DFT results

Formula, Space group, Case, Theory, Result
trigonal HfTiNb2C2N2, No. 156, periodic 1/1 multilayer, r2SCAN meta-GGA, density of states within about 0.4 eV of the Fermi level 0.233 states/eV per atom
monoclinic ZrNbN2, No. 12, -, r2SCAN meta-GGA, density of states within about 0.4 eV of the Fermi level 0.349 states/eV per atom
FePdNiPt, P4/mmm, 2 + 2 superlattice, DFT-LDA, density of states within about 0.4 eV of the Fermi level 1.111 states/eV per atom; spin polarisation near the Fermi level -53.51 %; largest spin moment on one atom 3.062 μB
orthorhombic Mn2Pt3Ni3, No. 47, -, WC, density of states within about 0.4 eV of the Fermi level 0.935 states/eV per atom; spin polarisation near the Fermi level 21.93 %; largest spin moment on one atom 3.243 μB
Ta2NbCN2, Amm2, -, DFT (PBEsol), density of states within about 0.4 eV of the Fermi level 0.249 states/eV per atom
orthorhombic TaVNb2As2P2, No. 31, periodic 2/2 multilayer, DFT (PBEsol), density of states within about 0.4 eV of the Fermi level 0.308 states/eV per atom
B2 LiMg, -, -, vdW-DF, density of states within about 0.4 eV of the Fermi level 0.409 states/eV per atom; shear modulus (Hill average) 18.20 GPa; Young's modulus (Hill average) 44.03 GPa; elastic constant C11 35.37 GPa; elastic constant C12 20.23 GPa; elastic constant C44 32.28 GPa
orthorhombic FeWSi2, No. 38, -, PW91, density of states within about 0.4 eV of the Fermi level 0.617 states/eV per atom; spin polarisation near the Fermi level -12.85 %; largest spin moment on one atom 0.990 μB
tetragonal FeMoCo3Pt3, No. 115, periodic 1/1 multilayer, DFT (PBEsol), density of states within about 0.4 eV of the Fermi level 0.944 states/eV per atom; spin polarisation near the Fermi level -40.49 %; largest spin moment on one atom 3.007 μB
tetragonal CuNiMnIn, No. 129, periodic 1/1 multilayer, LAK, density of states within about 0.4 eV of the Fermi level 0.404 states/eV per atom; spin polarisation near the Fermi level -30.21 %; largest spin moment on one atom 3.909 μB
LaPd2GaSb, P4/nmm, 1 + 1 superlattice, rVV10, density of states within about 0.4 eV of the Fermi level 0.516 states/eV per atom
hexagonal HfTaN2, No. 187, -, r2SCAN meta-GGA, density of states within about 0.4 eV of the Fermi level 0.346 states/eV per atom